restructured amorphous Al2O3 bearing OH groups, of which 0.9 per nm² have been replaced with chlorine, periodic surface cell, 1.11 nm² in area
functional: HSE06//r2SCAN+rVV10
remark: a rebuilt layer, which a real surface needn't reach; one patch of a glass that a learned potential made
local LUMO energy in the slab's upper half (vacuum level as zero): -2.03 eV